We ran r²SCAN on tetragonal AlScLa (space group P4/nmm) and found that its reflectance (450 nm) is 53 %, its reflectance (550 nm) is 57 %, its reflectance (633 nm) is 58 % and its reflectance (650 nm) is 58 %.

When monoclinic Hf6Rb2O13 (space group C2/m) is calculated with r2SCAN shifted to the HSE06 gap, the refractive index at long wavelengths is 1.86, the electronic permittivity is 3.46, the refractive index at 589 nm is 1.89, the birefringence at long wavelengths is 0.066, the birefringence at 589 nm is 0.070 and the Abbe number is 47.